r2SCAN meta-GGA predicts that Co substituting for Al at the (112)[1-10] symmetric tilt grain boundary in θ-CuAl2 (one solute atom per 0.83 nm²) (remark: not checked against measurements; a lower, rearranged form isn't counted; the fracture surfaces are metastable) has a surface segregation energy from a substitutional site in bulk CuAl₂, solute left at its as-cleaved site (negative if bound) of -0.31 eV.